DFT results

Within r²SCAN, an In atom (bonded to 5 O; 2.64 Å from the defect) at interstitial H (charge -1; as a hydroxyl; nearest metals Ga at 2.5 Å, Zn at 2.6 Å, Zn at 2.6 Å, In at 2.6 Å and Zn at 2.7 Å) in amorphous InGaZnO_x (In/Ga/Zn molar ratio 1/1/4) (remark: not checked against measurements; a learned potential made the glass; it may ionize in a larger cell; metals trap two of the electrons, and in HSE06 such forms are almost never as stable as charge +1; without the cell's charged background, about 0.2 eV higher per unit of positive charge; with the core hole its sign may differ) is found to have an initial-state In 1s core-level shift (CLS) from the mean In binding energy in the defect-free film of 0.28 eV and an initial-state indium 1s core-electron binding energy minus that of the same atom without the defect of 0.01 eV.

free-standing 2H-WSe2 ML with Re at one W site and an H atom adsorbed beside it was studied in r2SCAN+rVV10 (remark: the same atoms are lower as another defect; not checked against measurements), where its formation energy when neutral (from hcp Re, H2 gas and bcc W) equals 2.56 eV.